DFT results

orthorhombic CoGeTe (Pbca), temperature: 600 / scattering in proportion to the density of states in r²SCAN with spin-orbit coupling / Seebeck coefficient S at 600 K and zero doping for a scattering rate proportional to the density of states: -93 μV/K
Sc3Te4 (R3m) / r²SCAN+rVV10 / density ρ: 5.33 g cm⁻³ / formation energy ΔE_cp relative to the most competing phases: 84 meV per atom / cohesive energy: 4.61 eV/atom / D(E_F): 0.34 per eV per atom
rhombohedral CaAgBiTe3 (R3m) / r²SCAN+rVV10 / density ρ: 6.34 g cm⁻³ / formation energy ΔE_cp relative to the most competing phases: 44 meV per atom / cohesive energy: 3.30 eV/atom
Ga2WN4 (R-3) / r²SCAN with the gap of HSE06, with independent particles / largest principal refractive index at 532 nm: 2.46
monoclinic Ag2Hg2InAsSe6 (Cm) / BEEF-vdW / magnetic moment per atom: 0.00 μB per atom
orthorhombic Ra2SiO4 (Pnma), temperature: 300 / HSE06 / largest eigenvalue of the κ_l tensor at room temperature (HSE06 + BTE): 0.98 W/m·K / mean lattice contribution to the thermal conductivity at room temperature with all elements monoisotopic (Boltzmann equation, HSE06): 0.86 W/m·K / relative contribution of four-phonon processes to the scattering of heat-carrying modes at room temperature, from the Boltzmann transport equation with HSE06: 20.3 % / κ-weighted median phonon MFP (HSE06, BTE, 300 K): 8.3 nm / κ_L along a at room temperature (HSE06, BTE): 0.98 W/m·K / κ_lat along the b axis at room temperature from the phonon Boltzmann equation in HSE06: 0.89 W/m·K
NbV3O10 (P4/n) / r²SCAN+U / volume per atom: 12.8 Å^3/atom
orthorhombic Na2HoF5 (C222) / r²SCAN / density ρ: 4.50 g cm⁻³ / formation energy ΔE_cp relative to the most competing phases: 76 meV per atom
monoclinic Rb6PdGe4Cl24 (C2/m) / r²SCAN+rVV10 / formation energy: -1.52 eV/atom
V4Mo3 (R-3) / r²SCAN / spin polarization of the current (negative for minority spin): 0.00 % / lowest Drude plasma frequency in any crystal direction: 5.04 eV / max. eigenvalue of the ω_p tensor: 5.31 eV / product of bulk resistivity and electron mean free path: 8.3 10⁻¹⁶ Ω m² / resistivity times electron mean free path along the axis where the product is smallest: 7.7 10⁻¹⁶ Ω m² / resistivity scaling figure of merit ρ_0 × λ (worst axis): 8.7 10⁻¹⁶ Ω m²
tetragonal Pd2AgHg (P4/mmm) / Ziman's formula (on r²SCAN's electron-phonon coupling, with PBEsol's spin-orbit correction) / d ln ρ_e-ph/dT at room temperature (r2SCAN, SOC-corrected where applicable): 0.347 % per K
Ra2U2O7 (Imma), temperature: 600, mass of: Ra, mass: 137.3 / Boltzmann equation in r²SCAN+U, with Ra's mass set to 137.3 / average phonon linewidth-to-frequency ratio at 600 K from the r2SCAN+U Boltzmann transport equation with the mass of one element modified: 7.70 % / κ_C/(κ_P + κ_C) at T = 600 K (phonon BTE, r2SCAN+U, mass substitution on one element): 43.00 % / four-phonon scattering fraction for heat-carrying phonons at 600 K (BTE, r2SCAN+U, one element's mass changed): 18.0 % / κ-weighted median phonon MFP at 600 K with mass substitution on one element (Boltzmann transport, r2SCAN with Hubbard U): 2.6 nm